First-principles data

## platinum dioxide (PtO<sub>2</sub>) [No. 186], +2% (0001) biaxial strain
rev-vdW-DF2 results
remark: without LO-TO splitting
ω<sub>max</sub>(Γ): 554 cm-1
lab value: unstrained PtO2 (α, P-3m1): highest zone-centre phonon = 560 cm⁻¹ (Eg, highest of Raman-active modes only, Raman scattering)

## Ba1 Bi1 Se3 [No. 74]
BLYP results
electronic density of states near the Fermi level (within about 0.2 eV): 0.224 states/eV per atom

## Ba1 Cl2 O4 Sb2 Sr1 [No. 38]
GAM results
volume: 21.2 Å³ per atom

## Cu1 K1 Te1 [No. 194]
rev-vdW-DF2 results
calculated minimum vertical band gap: 0.466 eV

## MnRe2FeB4 [Pm]
r2SCAN results
magnetic moment: 0.66 Bohr magnetons per atom

## Li2 O2 Sr1 [No. 141]
HSE06 results
mass per unit volume: 3.274 g/cm3
mean nearest-neighbour (NN) spacing: 1.937 Å
lattice parameter a: 5.219 Å
cell length c: 9.944 Å
average distance from the Li site to its 2 nearest neighbors: 1.798 Å

## CrNi4 [I4/m]
HSE06 results
bulk modulus B: 241 GPa

## K1 Na2 P1 [No. 59]
LDA results
remark: doubtful
hole effective mass (harmonic mean over directions): 1.277 m_e